Computed values

| crystal | symmetry | case | theory | remark | result |
|---|---|---|---|---|---|
| amorphous SiO₂ surface with 4.1 OH groups per nm² | - | cell's unreacted O-H bonds (4, held in place) around the step O-H* + SiPh(OMe)3 → O-SiPh(OMe)2* + MeOH, slab model with a cell area of 1.5 nm² | PBEsol Born charges | not checked against measurements; one small patch, and a learned potential made the glass; rough, from few k-points | total integrated IR intensity of their stretching bands before the step (out-of-plane polarization) 34 km/mol |
| the reaction cyclo[C(CHCH3)CHCHCHCH]* + O* → cyclo[C(CHCH2)CHCHCHCH]* + OH* on Ru(0001) | - | - | optB88-vdW//rev-vdW-DF2 | the same calculation in rev-vdW-DF2 missed its lab check | Ea relative to separately adsorbed reactants 1.58 eV |
| single Mo adatom on the W_0.75Ni_0.25 top layer of W(110) | - | - | DFT-PBEsol | not checked against measurements; the added element's arrangement is assumed | lowest hopping diffusion barrier 1.270 eV; Ea (exchange mechanism, adatom with surface atom) 1.424 eV |
| gaseous BH2(OtBu) | - | name: (tert-butoxy)borane | PBE0-D3(BJ)//ωB97X-D3(BJ) | not checked against measurements | vertical ionisation energy (VIE) 10.19 eV; adiabatic ionization energy 9.52 eV |
| gas-phase formation of Co(SiH₃)Cl and HCl from CoCl₂ and SiH₄ by silylation | - | - | ωB97M-V//ωB97X-D3(BJ) | not checked against measurements; the saddle lies below the separated products | enthalpy change from separated reactants to the quartet-path TS at 298 K 133.5 kJ mol⁻¹ |
| amorphous phase of InGaZnO₄ (3 K/ps quench) | - | O atom (bonded to 2 In and 1 Zn; 3.55 Å from the defect) at an O vacancy (charge +2; the missing O was bonded to 2 Ga and 2 Zn; nearest metals Ga at 2.1 Å, Zn at 2.2 Å, Zn at 2.3 Å, Ga at 2.3 Å and In at 3.4 Å) | LAK on r²SCAN geometries | such values missed their lab check; a learned potential made the glass | C_Q (e²qQ/h) of ¹⁷O 5.03 MHz |
| bare NiSi(010), in the setting Pnma, whose b is the shortest axis | - | Cl atom (in Cl2HSi; bonded to Si, and to Ni of the surface) of reacted SiHCl3 (split into Cl2HSi (on Ni and Si) and Cl (on Si)), coverage 0.89 per nm² | r²SCAN on r²SCAN+rVV10 geometries | the thin slab distorts; the surface is metastable, as it has a lower form; other products may be lower | ground-state Bader charge of Cl -0.71 e; net Bader charge of the core-ionized chlorine atom, core-hole charge included -0.07 e; increase in the adsorbate's Bader electron population with the core hole (an overestimate of the charge transfer) 0.58 |
| a free-standing (101) film of 8 cation layers cut from polar orthorhombic (Pca21) ZrO2 | - | polar axis c, at +1.5% biaxial strain, bare | one-shot HSE06 on r²SCAN+rVV10 orbitals and geometries | not checked against measurements | bulk energy difference ΔE (equally strained parent crystal minus unstrained monoclinic P21/c) 81.5 meV per cation |
| zinc-blende SiGe | F-43m | Hg on Si's site, an ordered alloy, net spin 2 μB at charge 0 and 1 μB at charge -1 | DFT-r2SCAN | the spin is unsure; the carrier changes its orbital on the way; such barriers missed their lab check, and real ones can be far lower | nonradiative electron capture barrier in the Marcus approximation, charge state 0 before capture 1.26 eV; ΔEb for h⁺ capture (Marcus), initial charge state -1 0.26 eV |
| MoO₂Cl* → MoOCl* + O* on Mo(111) | - | - | r²SCAN+rVV10//rev-vdW-DF2 | the same calculation in rev-vdW-DF2 missed its lab check | forward activation barrier from the adsorbed reactant 1.08 eV |
| bare anatase TiO2(101) | - | ordered monolayer of the carboxylic acid C3H6O2 (R-COOH → RCOO* + H*, R = ethyl, H* on a surface anion), 5.17 molecules per nm², 2 per cell | BEEF-vdW on rev-vdW-DF2 geometries | this kind of calculation missed its lab check; such changes were mostly too negative; protons moved, so the layer isn't quite the equation's product | WF shift vs. uncoated substrate (flat-band vacuum-level step) -1.66 eV |
| Hf₀.₅Zr₀.₅O₂ (polar orthorhombic Pca2₁) doped with Dy on 12.5% of the cation sublattice and charge-balanced by vacancies on 3.12% of O sites | - | fully relaxed, single Hf₁₄Zr₁₄Dy₄O₆₂ SQS | r²SCAN+rVV10 | - | cell volume normalized per cation site 34.26 Å^3; mean polar shift of the anions from ideal fluorite positions 0.237 angstrom |
| rutile SnO₂ | - | As_{Sn} center, defects of charge +1 at 1 × 10²⁰ cm⁻³, no scattering by free electrons or holes | PBEsol (partly with r²SCAN force constants) + T-matrix and Boltzmann transport | the same calculation in r2SCAN missed its lab check on dopants that give free carriers | mean phonon-defect scattering rate τ⁻¹ at 1.5 THz from the mass perturbation VM alone 0.13 ns⁻¹; mean phonon-defect scattering rate τ⁻¹ at 2 THz from the mass perturbation VM alone 0.47 ns⁻¹; mean phonon-defect scattering rate τ⁻¹ at 3 THz from the mass perturbation VM alone 4.3 ns⁻¹; mean phonon-defect scattering rate τ⁻¹ at 4 THz from the mass perturbation VM alone 16 ns⁻¹; mean phonon-defect scattering rate τ⁻¹ at 6 THz from the mass perturbation VM alone 16 ns⁻¹; mean phonon-defect scattering rate τ⁻¹ at 8 THz from the mass perturbation VM alone 26 ns⁻¹ |
| gaseous Si(tBu)F2 | - | name: (tert-butyl)difluorosilicon | PBE0-D3(BJ)//ωB97X-D3(BJ) | not checked against measurements | vertical ionisation energy (VIE) 8.38 eV; adiabatic ionization energy 7.35 eV; vertical electron affinity EA_v 0.92 eV; negative-ion vertical detachment energy 2.11 eV |
| Pt3Al | Pm-3m | r2SCAN structure | HSE06 + Boltzmann transport with a constant mean free path | not checked against measurements; the lattice has imaginary phonons at 295 K in one or more functionals | orbital MR (B ⊥ I, Bλ = 100 T nm, three-axis average) 0.60 %; orbital MR (B ⊥ I, Bλ = 1000 T nm, three-axis average) 29 %; longitudinal orbital MR ratio [ρ(B) − ρ(0)]/ρ(0) at Bℓ = 100 T nm, three-axis mean 0.42 %; longitudinal orbital MR ratio [ρ(B) − ρ(0)]/ρ(0) at Bℓ = 1000 T nm, three-axis mean 21 % |
| gas-phase dissociative electron attachment e⁻ + NEt3 → CH3CH2N(CH2)CH2CH3 + CH3⁻ | - | parent molecule: triethylamine | r²SCAN-D4//ωB97X-D3(BJ) | not checked against measurements | thermodynamic threshold energy at 0 K 3.13 eV |